DFT (r2SCAN) predicts that the point defect Si_As in InAl2P2As (P6_3mc) (1-in-8 replacement) has an energy of substitution of 1.7 eV.
DFT (r2SCAN) gives the point defect Mn_Ru in BaRu4Sb12 (Im-3) (1-in-8 replacement) an energy of substitution of 0.0 eV.
hybrid DFT (HSE06) gives the point defect B_Ga (site 2 of 2) in GaAl2P3 (P3m1) (1-in-8 replacement) (remark: doubtful: it includes the strain energy of another functional's geometry) an energy of substitution of 1.6 eV.
r2SCAN+D3(BJ) predicts that the point defect P_S (site 1 of 2) in CrS2 (R3m) (1-in-32 replacement) has an energy of substitution of 1.6 eV.
PET-MAD-S 1.6 (machine-learned potential) gives Ta substituting for Y (20-fold site) in YCuAl2 (C2/m) (1 in 9) an energy of substitution of 3.1 eV.
hybrid DFT (HSE06) predicts that the point defect In_Cd in ilmenite CdSnO3 (R-3) (1-in-8 replacement) (remark: doubtful: it includes the strain energy of another functional's geometry) has an energy of substitution of 0.1 eV.
DFT (r2SCAN) predicts that the point defect Zn_Al in Mo3Co3Al2 (R32) (1-in-8 replacement) has an energy of substitution of 0.8 eV.
MACE-MPA-0 (machine-learned potential) gives S substituting for O in ScOF (P41212) (1 in 16) an energy of substitution of 4.0 eV.
DFT (r2SCAN) gives the point defect P_S (next to 5 Pb and 1 Sr) in SrPb3S4 (Cmmm) (1-in-16 replacement) an energy of substitution of 2.3 eV.
OFR2 gives the point defect Ni_Co in CoPdP (P4/nmm) (1-in-8 replacement) (remark: doubtful: it includes the strain energy of another functional's geometry) an energy of substitution of 0.4 eV.
DFT (LDA) gives the point defect As_S (site 2 of 3) in ordered Mg0.4Cd0.6S0.6Te0.4 (Cm) (1-in-9 replacement) (remark: doubtful: it includes the strain energy of another functional's geometry) an energy of substitution of 1.9 eV.
MS0 gives the point defect Pb_Sb in RhSbSe (P2_13) (1-in-16 replacement) (remark: doubtful: it includes the strain energy of another functional's geometry) an energy of substitution of 1.4 eV.
r2SCAN+D3(BJ) predicts that the point defect Sc_Bi (6-fold site) in BiO2 (P-1) (1-in-12 replacement) has an energy of substitution of -3.7 eV.
DFT-PBEsol gives Rb substituting for Ba in Ba2Nb5O9 (P4/mmm) (1 in 4) an energy of substitution of 1.8 eV.
DFT-PBEsol gives the point defect O_N (site 1 of 2) in Zr3CN2 (P-6m2) (1-in-12 replacement) an energy of substitution of -1.9 eV.
PET-OMat-S (machine-learned potential) gives Si substituting for Ga in In3GaNAs3 (P1) (1 in 4) an energy of substitution of 0.2 eV.